Simulation summary

Nb5Se4 (#87), Hf_Nb center (12-fold site), substituted fraction x = 1/15 / DFT (PBEsol) / ΔE_sub -0.2 eV
SrGa2O4 (#40), N_O center (site 1 of 3), substituted fraction x = 1/24 / SevenNet-l3i5 (machine-learned potential) / ΔE_sub 4.8 eV